Computed values

With LDA, we obtain for Si4SeS3 (P1, triclinic) (remark: doubtful: it includes the strain energy of another functional's geometry) an energy of mixing from SiSe and SiS in the Cmc21 structure of 2.508 meV/atom.

With r²SCAN+SOC, we obtain for Sc5Te3 (P-31m) a density of states within about 0.4 eV of the Fermi level of 0.810 states/eV per atom.

With PBEsol, we obtain for the (11-20) surface of MgCdSTe (R3m) (6.5 Å film) a calculated smallest direct gap of 1.873 eV.

Calculations on the MgPdGa(0 1 0) surface (Pnma, orthorhombic) (slab thickness = 4.2 Å) with GAM (remark: doubtful) yield a density of states within about 0.2 eV of the Fermi level of 0.408 states/eV per atom.

Calculations on SnGeZrF8 (Cm, monoclinic) with r²SCAN-L (remark: doubtful: it includes the strain energy of another functional's geometry) yield an energy of mixing from Ge2ZrF8 and Sn2ZrF8 in the C2/m structure of -3.117 meV/atom.

With GAM, we obtain for the Ta_Zr defect in Zr2TiSn (P4/mmm, tetragonal) (sublattice concentration 1/16) (remark: doubtful: it includes the strain energy of another functional's geometry) a substitution energy of 0.6 eV.

With PET-OMat-S (machine-learned potential), we obtain for Ti2V6C4As3P (Cm, monoclinic) a bulk modulus of 189 GPa.

Calculations on the Re_Ge defect in Ge2N2O (Cmc21, orthorhombic) (8.33% Re-doped) with HSE06 yield a calculated widest gap near the Fermi level of 2.140 eV, a calculated gap between filled and empty levels of 1.761 eV, a net spin moment of the cell of 1 μB and a largest spin moment on one atom of 0.455 μB.

With rev-vdW-DF2, we obtain for Hf4Se7Te (P3m1, trigonal) an energy of formation of -1.3 eV per atom.

Calculations on the Br_Se defect in Sn4SeTe3 (Cmmm, orthorhombic) (sublattice concentration 1/4) with PBEsol yield a substitution energy of 0.1 eV.

Calculations on SrSnS3 (R-3) with PBEsol yield a volume of 25 Å³ per atom.

With SG4, we obtain for the Rb2NaRhCl6(10-10) surface (P-3m1, trigonal) (slab thickness = 12.0 Å) an electron affinity of 3.1 eV.

Calculations on Sc13Ag13S2O24 (P-1, triclinic) (closely spaced dopants) with r²SCAN+SOC (remark: doubtful: it includes the strain energy of another functional's geometry) yield an interaction energy of the pair (negative for attraction) of -0.203 eV.

Calculations on the Sr2Ag2Ga(1 0 0) surface (C2/c, monoclinic) (slab thickness = 5.0 Å) with r2SCAN yield a work function of 2.4 eV.

With LDA, we obtain for the TiIn(1 1 0) surface (Pmma, orthorhombic) (slab thickness = 10.2 Å) a density of states within about 0.2 eV of the Fermi level of 1.149 states/eV per atom.

With r2SCAN, we obtain for the MnFe2Ni2(0001) surface (R-3m, rhombohedral) (slab thickness = 12.0 Å) a work function of 4.5 eV.

Calculations on CrCo4Ga3 (P4/mmm, tetragonal) with MACE-MPA-0 (machine-learned potential) yield a shear modulus (Hill average) of 68.26 GPa, a Young's modulus (Hill average) of 180.7 GPa, an elastic constant C11 of 210.4 GPa, an elastic constant C12 of 142.1 GPa, an elastic constant C13 of 152.9 GPa and an elastic constant C33 of 217.6 GPa.

Calculations on the TaCoAl2(1 1 0) surface (P4/mmm, tetragonal) (slab thickness = 12.0 Å) with v2-sregTM yield a work function of 4.5 eV.

Calculations on a neutral Se vacancy in CdZn3S3Se (P3m1) (32-atom cell, from the pure elements) with MACE-MPA-0 (machine-learned potential) yield a defect formation energy of 1.5 eV.

Calculations on Ta4VN5 (P-6m2, hexagonal) with mTASK yield a density of states within about 0.4 eV of the Fermi level of 0.060 states/eV per atom.

Calculations on ZrNiBi (Cmcm, orthorhombic) with LDA yield a density of states within about 0.2 eV of the Fermi level of 0.606 states/eV per atom.

With HSE06, we obtain for WCo3 (Pmmn, orthorhombic) a calculated band gap of 0.0 eV.

Calculations on LaHO2 (P21/m, monoclinic) with r2SCAN yield a volume of 13 Å³ per atom.

With LDA, we obtain for Co3CdN (Pm-3m, cubic) a density of states within about 0.4 eV of the Fermi level of 1.201 states/eV per atom, a spin polarisation near the Fermi level of -32.82 % and a largest spin moment on one atom of 0.861 μB.

Calculations on the (110) surface of YLuS3 (Cmcm) (3.6 Å film) with HSE06 yield an ionization potential of 6.0 eV.

With LDA (VWN), we obtain for the Pb_Tl defect in AgCuTl2Cl6 (I4/mmm, tetragonal) (sublattice concentration 1/8) a density of states within about 0.4 eV of the Fermi level of 0.256 states/eV per atom.

With r2SCAN, we obtain for Mg8SbAs3N2 (Amm2) a density of states within about 0.4 eV of the Fermi level of 0.430 states/eV per atom and an energy of mixing from Mg4Sb2N and Mg4As2N in the I4/mmm structure of 13.63 meV/atom.

With LDA, we obtain for the Cu_Mn defect in MnIn2S2Se2 (Cm, monoclinic) (sublattice concentration 1/4) a density of states within about 0.4 eV of the Fermi level of 0.234 states/eV per atom, a spin polarisation near the Fermi level of 36.76 %, a net spin moment of the cell of 4.152 μB and a largest spin moment on one atom of 4.217 μB.

Calculations on PbHgSSe (P3m1, trigonal) with BLYP yield a calculated widest gap near the Fermi level of 0.807 eV and a calculated gap between filled and empty levels of 0.807 eV.

Calculations on BeAl6P2As5 (C2) (middle pair) with r2SCAN (remark: doubtful) yield an interaction energy of the pair (negative for attraction) of -0.150 eV.

Calculations on the Ag_Pd defect (site 1 of 2) in YPd4Au3 (Pmma, orthorhombic) (sublattice concentration 1/16) with r2SCAN yield a substitution energy of 0.4 eV.

With r²SCAN+rVV10, we obtain for the Pb_In defect in La2ScInO6 (P21/c, monoclinic) (sublattice concentration 1/4) (remark: doubtful: it includes the strain energy of another functional's geometry) a substitution energy of 3.3 eV.